Calculated properties

r²SCAN gives SrCo2In5 (Immm) an elastic modulus c44 of 32.0 GPa, an elastic modulus c55 of 35.1 GPa and an elastic modulus c66 of 44.0 GPa. r²SCAN predicts that BaMg4Ge2 (P42/mnm) has an unscreened Drude plasma frequency ħω_p of 2.93 eV, a lowest principal unscreened plasma frequency of 2.59 eV, a lowest plasmon energy of 11.81 eV, a solar absorptance at zero transmittance of 45 %, a daylight transmission at 10 nm thickness of 19 % and a hyperbolic spectral bandwidth Δ(ħω) of 0.00 eV. r²SCAN gives Ti2VMo (Fm-3m) a real part of the dielectric function at 633 nm of 1.3 and an imaginary dielectric function ε2(633 nm) of 20. r²SCAN gives RbLi6BiO6 (R-3m) an elastic modulus c11 of 160 GPa, an elastic modulus c12 of 62.9 GPa, an elastic modulus c13 of 40.5 GPa, an elastic modulus c33 of 194 GPa, an elastic modulus c44 of 54.2 GPa and an elastic modulus c14 of 12.8 GPa.